Computed values

Within PBE0@PBE, orthorhombic Mg2ZnCdHg2Te6 in #31 ((2,2) superlattice) is found to have a calculated E_g of 2.07 eV.
orthorhombic Ti2MoWCN in #44 ((1,1) superlattice) was studied in revTPSS, where its calculated E_g equals 0.00 eV.
AgTaO3 in R-3c was studied in LDA (VWN), where its calculated E_g equals 1.72 eV.
An atomically thin sheet of InScSTe2 (double layer, interlayer rotation 180°, S at the In top site) was studied in HSEsol, where its calculated E_g equals 0.23 eV.